First-principles data

α-Al2O3 (R-3c), Au on Al's site, net spin 0 μB at charge +2 and 1 μB at charge +1
functional: HSE06
(+2/+1) level relative to the valence band maximum: 1.84 eV
(+2/+1) level's depth below the conduction band minimum: 6.27 eV